substitutional Zr_Hf defect at the (010) 180° domain wall of Pca2_1 Hf$_{0.5}$Zr$_{0.5}$O$_{2}$, with the tetragonal pattern reversed and the polar layers in register, which is locally Pbca, cations ordered in planes that alternate along c, at +1% biaxial strain across the polar axis, charge 0, defect at (0, 0, 0) of the non-polar parent's cell, one defect per 53 Å² of wall, wall moving with oxygen crossing the cation plane by PBEsol on r²SCAN+rVV10 geometries (remark: not checked against measurements) => activation energy for the domain wall to step through the defect (easier direction) 0.760 eV, activation energy of the single wall step that crosses the defect, taken in the harder direction 0.765 eV, highest overall energy barrier for domain-wall motion past the defect in the easier direction 0.766 eV, highest overall energy barrier for domain-wall motion past the defect in the harder direction 0.768 eV, activation energy for motion of an equal area of pristine domain wall 0.762 eV
N in place of O at the 180° domain wall on (110) in polar orthorhombic (Pca21) Hf0.5Zr0.5O2, with the tetragonal pattern reversed and the polar layers in register, cations ordered in planes that alternate along c, charge -1, defect at (0.25, 0.25, 0.25) of the non-polar parent's cell, 4-fold O site, one defect per 74 Å² of wall, wall moving with oxygen crossing the cation plane by PBEsol on r²SCAN+rVV10 geometries (remark: not checked against measurements; depends on the cell's width; uncorrected for its images' field, which can attract the wall) => activation energy for the domain wall to step through the defect (easier direction) 0.119 eV, activation energy of the single wall step that crosses the defect, taken in the harder direction 0.318 eV, highest overall energy barrier for domain-wall motion past the defect in the easier direction 0.406 eV, highest overall energy barrier for domain-wall motion past the defect in the harder direction 0.430 eV
Al_Hf–V_O pair at the 180° domain wall lying in the (010) plane of the polar o-phase (Pca2₁) of Hf$_{0.5}$Zr$_{0.5}$O$_{2}$, with the tetragonal pattern reversed and the polar layers in register, which is locally Pbca, cations ordered in planes that alternate along c, charge +1, defect at (0, 0, 0) and (-0.25, -0.25, 0.25) of the non-polar parent's cell, 3-fold O site, one defect per 53 Å² of wall, wall moving with oxygen crossing the cation plane by r²SCAN on r²SCAN+rVV10 geometries (remark: not checked against measurements; uncorrected for its images' field, which can attract the wall) => activation energy for the domain wall to step through the defect (easier direction) 0.487 eV, activation energy of the single wall step that crosses the defect, taken in the harder direction 0.496 eV, highest overall energy barrier for domain-wall motion past the defect in the easier direction 1.044 eV, highest overall energy barrier for domain-wall motion past the defect in the harder direction 1.083 eV
a vacancy of Zn at the 180° domain wall on (21-30) in wurtzite ZnO, an IDB* with a kink every 2½ cells, whose step moves those kinks, charge -2, one defect per 89 Å² of wall by LDA on r²SCAN+rVV10 geometries (remark: not checked against measurements; uncorrected for its images' field, which can attract the wall) => activation energy for the domain wall to step through the defect (easier direction) 0.158 eV, activation energy of the single wall step that crosses the defect, taken in the harder direction 0.159 eV, highest overall energy barrier for domain-wall motion past the defect in the easier direction 0.889 eV, highest overall energy barrier for domain-wall motion past the defect in the harder direction 1.024 eV
O vacancy at the 180° domain wall on (010) in polar orthorhombic (Pca2₁) ZrO$_{2}$, with the tetragonal pattern reversed and the polar layers in register, which is locally Pbca, charge 0, defect at (0.25, 0.25, 0.25) of the non-polar parent's cell, 4-fold O site, one defect per 54 Å² of wall, wall moving with oxygen crossing the cation plane by PBEsol on r²SCAN+rVV10 geometries (remark: not checked against measurements) => activation energy for the domain wall to step through the defect (easier direction) 0.669 eV, activation energy of the single wall step that crosses the defect, taken in the harder direction 0.693 eV, highest overall energy barrier for domain-wall motion past the defect in the easier direction 0.678 eV, highest overall energy barrier for domain-wall motion past the defect in the harder direction 0.693 eV, activation energy for motion of an equal area of pristine domain wall 0.650 eV
Sc in place of Al paired with a vacancy of N at the 180° domain wall on (21-30) in wurtzite AlN, an IDB* with a kink every 2½ cells, whose step moves those kinks, charge +1, defect at (0.333, 0.667, 0) and (0.333, 0.667, 0.5) of the non-polar parent's cell, one defect per 82 Å² of wall by PBEsol on r²SCAN+rVV10 geometries (remark: not checked against measurements; uncorrected for its images' field, which can attract the wall) => activation energy for the domain wall to step through the defect (easier direction) 0.525 eV, activation energy of the single wall step that crosses the defect, taken in the harder direction 0.532 eV, highest overall energy barrier for domain-wall motion past the defect in the easier direction 1.182 eV, highest overall energy barrier for domain-wall motion past the defect in the harder direction 1.448 eV
Zr_Ga at the 180° domain wall parallel to (10$\bar{1}$0) in hexagonal wurtzite GaN, the zigzag inversion boundary IDB*, charge +1, one defect per 99 Å² of wall, wall moving held flat by PBEsol on r²SCAN+rVV10 geometries (remark: not checked against measurements; uncorrected for its images' field, which can attract the wall) => activation energy for the domain wall to step through the defect (easier direction) 2.849 eV, activation energy of the single wall step that crosses the defect, taken in the harder direction 2.852 eV, highest overall energy barrier for domain-wall motion past the defect in the easier direction 3.384 eV, highest overall energy barrier for domain-wall motion past the defect in the harder direction 3.421 eV
a vacancy of N at the 180° domain wall on (21-30) in wurtzite AlN, an IDB* with a kink every 2½ cells, whose step moves those kinks, charge +3, one defect per 123 Å² of wall by LDA on r²SCAN+rVV10 geometries (remark: not checked against measurements; uncorrected for its images' field, which can attract the wall) => activation energy for the domain wall to step through the defect (easier direction) 0.238 eV, activation energy of the single wall step that crosses the defect, taken in the harder direction 0.239 eV, highest overall energy barrier for domain-wall motion past the defect in the easier direction 1.965 eV, highest overall energy barrier for domain-wall motion past the defect in the harder direction 2.304 eV
substitutional Zr_Hf defect at the (010) 180° domain wall of Pca2_1 HfO$_{2}$, with the tetragonal pattern kept and the polar layers in register, charge 0, defect at (0, 0, 0) of the non-polar parent's cell, one defect per 53 Å² of wall, wall moving with oxygen staying in its cation tetrahedron by LDA on r²SCAN+rVV10 geometries (remark: not checked against measurements) => activation energy for the domain wall to step through the defect (easier direction) 0.150 eV, activation energy of the single wall step that crosses the defect, taken in the harder direction 0.185 eV, highest overall energy barrier for domain-wall motion past the defect in the easier direction 0.218 eV, highest overall energy barrier for domain-wall motion past the defect in the harder direction 0.223 eV, activation energy for motion of an equal area of pristine domain wall 0.191 eV
a vacancy of O at the 180° domain wall on (100) in tetragonal BaTiO3, with a and b clamped to SrTiO3, charge +2, defect at (0.5, 0, 0.5) of the non-polar parent's cell, one defect per 65 Å² of wall, wall moving held flat by LDA on r²SCAN+rVV10 geometries (remark: not checked against measurements; uncorrected for its images' field, which can attract the wall; may not be converged with the cell's length) => activation energy for the domain wall to step through the defect (easier direction) 0.351 eV, activation energy of the single wall step that crosses the defect, taken in the harder direction 0.351 eV, highest overall energy barrier for domain-wall motion past the defect in the easier direction 0.355 eV, highest overall energy barrier for domain-wall motion past the defect in the harder direction 0.356 eV
Hf_Al at the 180° domain wall parallel to (10$\bar{1}$0) in hexagonal wurtzite AlN, the zigzag inversion boundary IDB*, at -2% biaxial strain across the polar axis, charge +1, one defect per 92 Å² of wall, wall moving held flat by PBEsol on r²SCAN+rVV10 geometries (remark: not checked against measurements; uncorrected for its images' field, which can attract the wall) => activation energy for the domain wall to step through the defect (easier direction) 3.247 eV, activation energy of the single wall step that crosses the defect, taken in the harder direction 3.368 eV, highest overall energy barrier for domain-wall motion past the defect in the easier direction 3.625 eV, highest overall energy barrier for domain-wall motion past the defect in the harder direction 3.638 eV
S_O at the 180° domain wall parallel to (21$\bar{3}$0) in hexagonal wurtzite ZnO, an IDB* with a kink every 2½ cells, whose step moves those kinks, charge 0, one defect per 89 Å² of wall by HSE06 on r²SCAN+rVV10 geometries (remark: not checked against measurements) => activation energy for the domain wall to step through the defect (easier direction) 0.400 eV, activation energy of the single wall step that crosses the defect, taken in the harder direction 0.407 eV, highest overall energy barrier for domain-wall motion past the defect in the easier direction 0.546 eV, highest overall energy barrier for domain-wall motion past the defect in the harder direction 0.562 eV, activation energy for motion of an equal area of pristine domain wall 0.486 eV
As_N at the 180° domain wall parallel to (10$\bar{1}$0) in hexagonal wurtzite GaN, the zigzag inversion boundary IDB*, charge 0, one defect per 99 Å² of wall, wall moving held flat by HSE06 on r²SCAN+rVV10 geometries (remark: not checked against measurements) => activation energy for the domain wall to step through the defect (easier direction) 3.522 eV, activation energy of the single wall step that crosses the defect, taken in the harder direction 3.598 eV, highest overall energy barrier for domain-wall motion past the defect in the easier direction 3.721 eV, highest overall energy barrier for domain-wall motion past the defect in the harder direction 3.747 eV, activation energy for motion of an equal area of pristine domain wall 3.425 eV
protonic defect (H⁺ bound to O) at the 180° domain wall parallel to (21$\bar{3}$0) in wurtzite ZnO, an IDB* with a kink every 2½ cells, whose step moves those kinks, charge +1, one defect per 89 Å² of wall by r²SCAN+rVV10 (remark: not checked against measurements; the defect partly reverses its neighbours; uncorrected for its images' field, which can attract the wall) => activation energy for the domain wall to step through the defect (easier direction) 0.601 eV, activation energy of the single wall step that crosses the defect, taken in the harder direction 0.602 eV, highest overall energy barrier for domain-wall motion past the defect in the easier direction 0.906 eV, highest overall energy barrier for domain-wall motion past the defect in the harder direction 0.948 eV
Mg_Zn at the 180° domain wall parallel to (11$\bar{2}$0) in hexagonal wurtzite ZnO, the armchair inversion boundary, charge 0, one defect per 116 Å² of wall, wall moving held flat by LDA on r²SCAN+rVV10 geometries (remark: not checked against measurements) => activation energy for the domain wall to step through the defect (easier direction) 1.041 eV, activation energy of the single wall step that crosses the defect, taken in the harder direction 1.041 eV, highest overall energy barrier for domain-wall motion past the defect in the easier direction 1.052 eV, highest overall energy barrier for domain-wall motion past the defect in the harder direction 1.052 eV, activation energy for motion of an equal area of pristine domain wall 1.039 eV
In_Ga at the 180° domain wall parallel to (10$\bar{1}$0) in hexagonal wurtzite GaN, the zigzag inversion boundary IDB*, charge 0, one defect per 99 Å² of wall, wall moving held flat by r²SCAN on r²SCAN+rVV10 geometries (remark: not checked against measurements) => activation energy for the domain wall to step through the defect (easier direction) 3.554 eV, activation energy of the single wall step that crosses the defect, taken in the harder direction 3.629 eV, highest overall energy barrier for domain-wall motion past the defect in the easier direction 3.653 eV, highest overall energy barrier for domain-wall motion past the defect in the harder direction 3.661 eV, activation energy for motion of an equal area of pristine domain wall 3.418 eV
Zr_Al at the 180° domain wall parallel to (10$\bar{1}$0) in hexagonal wurtzite AlN, the zigzag inversion boundary IDB*, charge +1, one defect per 185 Å² of wall, wall moving held flat by r²SCAN+rVV10 (remark: not checked against measurements; uncorrected for its images' field, which can attract the wall) => activation energy for the domain wall to step through the defect (easier direction) 5.491 eV, activation energy of the single wall step that crosses the defect, taken in the harder direction 5.517 eV, highest overall energy barrier for domain-wall motion past the defect in the easier direction 6.071 eV, highest overall energy barrier for domain-wall motion past the defect in the harder direction 6.072 eV
substitutional N_O defect at the (010) 180° domain wall of Pca2_1 HfO$_{2}$, with the tetragonal pattern kept and the polar layers in register, charge -1, defect at (0.25, 0.75, 0.25) of the non-polar parent's cell, 3-fold O site, one defect per 106 Å² of wall, wall moving with oxygen staying in its cation tetrahedron by r²SCAN+rVV10 (remark: not checked against measurements; uncorrected for its images' field, which can attract the wall) => activation energy for the domain wall to step through the defect (easier direction) 0.247 eV, activation energy of the single wall step that crosses the defect, taken in the harder direction 0.247 eV, highest overall energy barrier for domain-wall motion past the defect in the easier direction 0.648 eV, highest overall energy barrier for domain-wall motion past the defect in the harder direction 0.650 eV
substitutional Ga_Zr defect at the (010) 180° domain wall of Pca2_1 ZrO$_{2}$, with the tetragonal pattern reversed and the polar layers in register, which is locally Pbca, charge -1, defect at (0, 0, 0) of the non-polar parent's cell, one defect per 54 Å² of wall, wall moving with oxygen crossing the cation plane by r²SCAN on r²SCAN+rVV10 geometries (remark: not checked against measurements; uncorrected for its images' field, which can attract the wall) => activation energy for the domain wall to step through the defect (easier direction) 0.624 eV, activation energy of the single wall step that crosses the defect, taken in the harder direction 0.826 eV, highest overall energy barrier for domain-wall motion past the defect in the easier direction 0.902 eV, highest overall energy barrier for domain-wall motion past the defect in the harder direction 0.905 eV
Ca_Al at the 180° domain wall parallel to (10$\bar{1}$0) in hexagonal wurtzite AlN, the zigzag inversion boundary IDB*, charge -1, one defect per 93 Å² of wall, wall moving held flat by LDA on r²SCAN+rVV10 geometries (remark: not checked against measurements; uncorrected for its images' field, which can attract the wall) => activation energy for the domain wall to step through the defect (easier direction) 3.000 eV, activation energy of the single wall step that crosses the defect, taken in the harder direction 3.317 eV, highest overall energy barrier for domain-wall motion past the defect in the easier direction 3.271 eV, highest overall energy barrier for domain-wall motion past the defect in the harder direction 3.317 eV
substitutional Gd_Hf defect at the (010) 180° domain wall of Pca2_1 HfO$_{2}$, with the tetragonal pattern kept and the polar layers in register, charge -1, defect at (0, 0, 0) of the non-polar parent's cell, one defect per 53 Å² of wall, wall moving with oxygen staying in its cation tetrahedron by r²SCAN on r²SCAN+rVV10 geometries (remark: not checked against measurements; uncorrected for its images' field, which can attract the wall) => activation energy for the domain wall to step through the defect (easier direction) 0.045 eV, activation energy of the single wall step that crosses the defect, taken in the harder direction 0.268 eV, highest overall energy barrier for domain-wall motion past the defect in the easier direction 0.437 eV, highest overall energy barrier for domain-wall motion past the defect in the harder direction 0.493 eV
Si in place of Al paired with C in place of N at the 180° domain wall on (10-10) in wurtzite AlN, the zigzag inversion boundary IDB*, charge 0, defect at (0.333, 0.667, 0) and (0.333, 0.667, -0.5) of the non-polar parent's cell, one defect per 93 Å² of wall, wall moving held flat by PBEsol on r²SCAN+rVV10 geometries (remark: not checked against measurements) => activation energy for the domain wall to step through the defect (easier direction) 2.190 eV, activation energy of the single wall step that crosses the defect, taken in the harder direction 3.169 eV, highest overall energy barrier for domain-wall motion past the defect in the easier direction 3.049 eV, highest overall energy barrier for domain-wall motion past the defect in the harder direction 3.687 eV, activation energy for motion of an equal area of pristine domain wall 2.868 eV
substitutional Y_Hf defect at the (010) 180° domain wall of Pca2_1 HfO$_{2}$, with the tetragonal pattern reversed and the polar layers in register, which is locally Pbca, charge -1, defect at (0, 0, 0) of the non-polar parent's cell, one defect per 53 Å² of wall, wall moving with oxygen crossing the cation plane by PBEsol on r²SCAN+rVV10 geometries (remark: not checked against measurements; uncorrected for its images' field, which can attract the wall) => activation energy for the domain wall to step through the defect (easier direction) 0.889 eV, activation energy of the single wall step that crosses the defect, taken in the harder direction 0.928 eV, highest overall energy barrier for domain-wall motion past the defect in the easier direction 0.889 eV, highest overall energy barrier for domain-wall motion past the defect in the harder direction 0.928 eV
Mg in place of Al at the 180° domain wall on (11-20) in wurtzite AlN, the armchair inversion boundary, charge -1, one defect per 107 Å² of wall, wall moving held flat by LDA on r²SCAN+rVV10 geometries (remark: not checked against measurements; uncorrected for its images' field, which can attract the wall) => activation energy for the domain wall to step through the defect (easier direction) 1.838 eV, activation energy of the single wall step that crosses the defect, taken in the harder direction 1.838 eV, highest overall energy barrier for domain-wall motion past the defect in the easier direction 1.975 eV, highest overall energy barrier for domain-wall motion past the defect in the harder direction 1.975 eV
Si in place of Ga at the 180° domain wall on (10-10) in wurtzite GaN, the zigzag inversion boundary IDB*, charge +1, one defect per 99 Å² of wall, wall moving held flat by PBEsol on r²SCAN+rVV10 geometries (remark: not checked against measurements; uncorrected for its images' field, which can attract the wall) => activation energy for the domain wall to step through the defect (easier direction) 3.574 eV, activation energy of the single wall step that crosses the defect, taken in the harder direction 3.732 eV, highest overall energy barrier for domain-wall motion past the defect in the easier direction 3.574 eV, highest overall energy barrier for domain-wall motion past the defect in the harder direction 3.732 eV
Sc substituting for Ga paired with O substituting for N at the 180° domain wall on (10$\bar{1}$0) in wurtzite GaN, the zigzag inversion boundary IDB*, charge +1, defect at (0.333, 0.667, 0) and (0.333, 0.667, -0.5) of the non-polar parent's cell, one defect per 99 Å² of wall, wall moving held flat by r²SCAN+rVV10 (remark: not checked against measurements; uncorrected for its images' field, which can attract the wall) => activation energy for the domain wall to step through the defect (easier direction) 3.294 eV, activation energy of the single wall step that crosses the defect, taken in the harder direction 3.370 eV, highest overall energy barrier for domain-wall motion past the defect in the easier direction 3.491 eV, highest overall energy barrier for domain-wall motion past the defect in the harder direction 3.746 eV
substitutional W_Hf defect at the (100) 180° domain wall of Pca2_1 Hf$_{0.5}$Zr$_{0.5}$O$_{2}$, with the tetragonal pattern reversed and the polar layers in register, cations ordered in planes that alternate along c, charge +2, defect at (0, 0, 0) of the non-polar parent's cell, one defect per 51 Å² of wall, wall moving with oxygen crossing the cation plane by PBEsol on r²SCAN+rVV10 geometries (remark: not checked against measurements; uncorrected for its images' field, which can attract the wall) => activation energy for the domain wall to step through the defect (easier direction) 0.187 eV, activation energy of the single wall step that crosses the defect, taken in the harder direction 0.294 eV, highest overall energy barrier for domain-wall motion past the defect in the easier direction 0.287 eV, highest overall energy barrier for domain-wall motion past the defect in the harder direction 0.294 eV
Al in place of Zr paired with a vacancy of O at the 180° domain wall on (010) in polar orthorhombic (Pca21) ZrO2, with the tetragonal pattern reversed and the polar layers in register, which is locally Pbca, charge +1, defect at (0, 0, 0) and (-0.25, -0.25, 0.25) of the non-polar parent's cell, 3-fold O site, one defect per 54 Å² of wall, wall moving with oxygen crossing the cation plane by HSE06 on r²SCAN+rVV10 geometries (remark: not checked against measurements; uncorrected for its images' field, which can attract the wall) => activation energy for the domain wall to step through the defect (easier direction) 0.456 eV, activation energy of the single wall step that crosses the defect, taken in the harder direction 0.476 eV, highest overall energy barrier for domain-wall motion past the defect in the easier direction 1.031 eV, highest overall energy barrier for domain-wall motion past the defect in the harder direction 1.075 eV
Sn_Ti at the 180° (100) domain wall in tetragonal PbTiO$_{3}$, with a and b clamped to SrTiO3, charge 0, defect at (0.5, 0.5, 0.5) of the non-polar parent's cell, one defect per 65 Å² of wall, wall moving held flat by r²SCAN on r²SCAN+rVV10 geometries (remark: not checked against measurements) => activation energy for the domain wall to step through the defect (easier direction) 0.201 eV, activation energy of the single wall step that crosses the defect, taken in the harder direction 0.201 eV, highest overall energy barrier for domain-wall motion past the defect in the easier direction 0.449 eV, highest overall energy barrier for domain-wall motion past the defect in the harder direction 0.450 eV, activation energy for motion of an equal area of pristine domain wall 0.331 eV
wurtzite GaN with a nitrogen vacancy at a 180° domain wall on the (21$\bar{3}$0) plane, an IDB* with a kink every 2½ cells, whose step moves those kinks, charge +1, one defect per 87 Å² of wall by r²SCAN+rVV10 (remark: not checked against measurements; uncorrected for its images' field, which can attract the wall) => activation energy for the domain wall to step through the defect (easier direction) 0.708 eV, activation energy of the single wall step that crosses the defect, taken in the harder direction 0.709 eV, highest overall energy barrier for domain-wall motion past the defect in the easier direction 1.453 eV, highest overall energy barrier for domain-wall motion past the defect in the harder direction 1.453 eV
Lu_Ga at the 180° domain wall parallel to (10$\bar{1}$0) in hexagonal wurtzite GaN, the zigzag inversion boundary IDB*, charge 0, one defect per 99 Å² of wall, wall moving held flat by PBEsol on r²SCAN+rVV10 geometries (remark: not checked against measurements) => activation energy for the domain wall to step through the defect (easier direction) 3.197 eV, activation energy of the single wall step that crosses the defect, taken in the harder direction 3.333 eV, highest overall energy barrier for domain-wall motion past the defect in the easier direction 3.396 eV, highest overall energy barrier for domain-wall motion past the defect in the harder direction 3.413 eV, activation energy for motion of an equal area of pristine domain wall 3.305 eV
Nb in place of Ti at the 180° domain wall on (110) in tetragonal PbTiO3, with a and b clamped to SrTiO3, charge +1, defect at (0.5, 0.5, 0.5) of the non-polar parent's cell, one defect per 91 Å² of wall by LDA on r²SCAN+rVV10 geometries (remark: not checked against measurements; uncorrected for its images' field, which can attract the wall; may not be converged with the cell's length) => activation energy for the domain wall to step through the defect (easier direction) 0.321 eV, activation energy of the single wall step that crosses the defect, taken in the harder direction 0.321 eV, highest overall energy barrier for domain-wall motion past the defect in the easier direction 0.438 eV, highest overall energy barrier for domain-wall motion past the defect in the harder direction 0.438 eV